formula  space group  system  functional  remark  highest Γ-point phonon frequency [cm-1]
rhombohedral Al2PSb  R3m  -  revTPSS  without LO-TO splitting  413
dhcp Al  P6_3/mmc  +1% (0001) biaxial strain  DFT-PBEsol  without LO-TO splitting  321
trigonal Ag5Pt  P-3m1  -  EAM (force field)  without LO-TO splitting  178
hexagonal MoWS2Se2  P-6m2  -0.75% [1-100] uniaxial strain  PBE+D3(BJ)  without LO-TO splitting  426
hexagonal NbB2  P6/mmm  fixed ZrB2 cell  DFT-r2SCAN  without LO-TO splitting  702
rhombohedral Zn3Cd2S4Se  R3m  -  PET-OMAD-S (machine-learned potential)  without LO-TO splitting  338
tetragonal GeSb2Se4  I-4m2  -  DFT (LDA)  without LO-TO splitting  141
trigonal Al5InN6  P3m1  at p = 5 GPa  DFT-PBEsol  without LO-TO splitting  862